## Zr$_2$GaBi$_3$ intermetallic (P$\bar{4}$m2, tetragonal)
GGA-PBEsol results
volume: 23.8 Å³ per atom

## CsNbS$_2$ (cesium niobium sulfide) (P$\bar{6}$m2, hexagonal)
HSE03 results
volume: 22.2 Å³ per atom